{"formula": "low-density amorphous structure of InGaZnO4 at 5.24 grams per cubic centimetre", "case": "12 O atoms (those within 4 Å of the defect) at an O vacancy holding one H (charge +1; as H on metal; the missing O was bonded to 2 In and 2 Zn; nearest metals In at 2.0 Å, Zn at 2.2 Å, In at 2.2 Å, Zn at 2.3 Å and Ga at 3.4 Å)", "xc": "DFT (r2SCAN)", "remark": "not checked against measurements; a learned potential made the glass; without the cell's charged background, about 0.2 eV higher per unit of positive charge", "mean initial-state O 1s core-level shift (CLS) in binding energy vs. the same atoms without the defect [eV]": 0.18}